DFT results

At the HSE06 level, Cr_Ga in corundum-type gallium oxide (charge q = 0, 2S = 3) shows a distance from Cr to O (the 3 nearest O) of 1.97 Å, a stretching force constant between Cr and O (the 3 nearest O) of 6.0 eV/Å², a distance from Cr to O (the 4th to 6th nearest O) of 2.01 Å and a stretching force constant between Cr and O (the 4th to 6th nearest O) of 4.6 eV/Å².